Computed values

Si2SnGe in P4/mmm by DFT (PBEsol) (remark: doubtful) -> alloy formation enthalpy from the Fm-3m parent compounds SiSn and SiGe 52.17 meV per atom
ordered Si0.5Sn0.125Ge0.375 in Pm-3m by DFT (PBEsol) (remark: doubtful: the cell and its end members may not have kept one structure) -> alloy formation enthalpy from the Fm-3m parent compounds SiSn and SiGe 44.54 meV per atom